Calculated properties

- parallel bilayer of MoSi2N4 midway between AbBcBbA BcCaCcB and AbBcBbA CaAbAaC stacking, anions in capital letters, lowest plane first, electric field D/ε0 applied along the stacking axis, positive bottom to top, atoms not allowed to move: r²SCAN+rVV10 (remark: not checked against measurements) energy relative to AbBcBbA BcCaCcB stacking at -2 V/nm 11.45 meV per unit cell, energy relative to AbBcBbA BcCaCcB stacking at -1 V/nm 11.98 meV per unit cell, energy relative to AbBcBbA BcCaCcB stacking at -0.4 V/nm 12.29 meV per unit cell, energy relative to AbBcBbA BcCaCcB stacking at 0 V/nm 12.50 meV per unit cell, energy relative to AbBcBbA BcCaCcB stacking at 0.4 V/nm 12.70 meV per unit cell, energy relative to AbBcBbA BcCaCcB stacking at 1 V/nm 13.01 meV per unit cell